First-principles data

rev-vdW-DF2 gives the band of the rock of CH3 bonded to N (the 2nd highest in wavenumber of 4 such; one mode per cell) at the reacting site after the step O-H* + SiMe2(NMe2)2 → O-SiMe(NMe2)2* + CH4 on a-SiO$_2$ surface at a coverage of 4.1 OH/nm² (1.5 nm² surface cell) (remark: not checked against measurements; one small patch, and a learned potential made the glass; the product may have lower forms) an infrared intensity (per cell, field normal to the surface) of 26 km/mol.